formula & space group & theory & ΔE$_f$ [eV per atom] \\
\hline
Cu8Zn7Mo12O48 & P1 & r2SCAN & -1.76 \\
Sn$_3$Te$_2$Se & P$\bar{3}$m1 & PBEsol & -0.33 \\
MoVSe$_2$S$_2$ & P$\bar{6}$m2 & r2SCAN+rVV10 & -0.89 \\
Ga$_4$HgSb$_4$Te & Pmn2$_1$ & HSE06+D3 & -0.18 \\
Zn$_8$Cu$_4$Li & I4/mmm & r2SCAN+rVV10 & -0.12 \\
OsHfSi & Ima2 & r2SCAN & -0.91 \\
Sr$_3$SbBO$_3$ & P6$_3$/mmc & r2SCANh & -2.61 \\
thortveitite-type magnesium diarsenate & C2/m & r2SCAN & -2.04 \\